At the r2SCAN+rVV10 level, C17H14BrMnN2O4S [P-1] shows a magnetic moment of 0.00 μB per atom.
According to r²SCAN, Ag2Ba3Mg3 [Pnma] has a magnetic moment of 0.10 μB per atom.
According to r2SCAN+rVV10, AgAmCl6Fr2 [Fm-3m] has a magnetic moment of 0.00 μB per atom.
At the r²SCAN level, FeHfP [P-62m] shows a magnetic moment of 0.00 μB per atom.
According to r2SCAN+U, Cs4BaNp3O12 [Im-3m] has a magnetic moment of 0.00 μB per atom.
At the r²SCAN level, Zr6Co16Ge7 [Fm-3m] shows a magnetic moment of 0.00 μB per atom.
According to r2SCAN+rVV10, Br2I4K2Pu [C2/m] has a magnetic moment of 0.00 μB per atom.
At the r2SCAN+U level, RbU3O9 [Cmmm] shows a magnetic moment of 0.00 μB per atom.
At the r²SCAN level, Cs2Cu3SnF12 [R-3m] shows a magnetic moment of 0.06 μB per atom.
At the r²SCAN level, TaFeNiRh [Pmmm] shows a magnetic moment of 0.47 μB per atom.
According to r²SCAN, CrHf2Mo3 [R-3m] has a magnetic moment of 0.00 μB per atom.
At the r2SCAN+U level, Ca2Cl2NiO10Te4 [P-1] shows a magnetic moment of 0.11 μB per atom.
According to r²SCAN, Ba2Ir3O10 [C2/m] has a magnetic moment of 0.00 μB per atom.
At the r²SCAN level, CuMn2 [P-1] shows a magnetic moment of 0.00 μB per atom.
According to r2SCAN+rVV10, C12H24Cl2CuMn2N4O8 [P-1] has a magnetic moment of 0.02 μB per atom.
At the r2SCAN+rVV10 level, Br6Na2Tc [P21/c] shows a magnetic moment of 0.00 μB per atom.
At the r2SCAN+U level, CaO4V2 [R3m] shows a magnetic moment of 0.00 μB per atom.
At the r2SCAN+U level, Sr3YFeO6 [R-3c] shows a magnetic moment of 0.00 μB per atom.
According to r2SCAN+U+rVV10, Br2CrFeO2 [Pmm2] has a magnetic moment of 0.50 μB per atom.
At the r2SCAN+U level, Am6NpO12 [R-3] shows a magnetic moment of 1.95 μB per atom.
According to r²SCAN, Co3MnSi4 [R3] has a magnetic moment of 0.25 μB per atom.
At the r²SCAN level, Fe3Pd2Pt2 [C2/m] shows a magnetic moment of 1.53 μB per atom.
According to r²SCAN, Np4PuS10 [I4/m] has a magnetic moment of 1.07 μB per atom.
At the r²SCAN level, Al5Cr2Hf [I4/mmm] shows a magnetic moment of 0.00 μB per atom.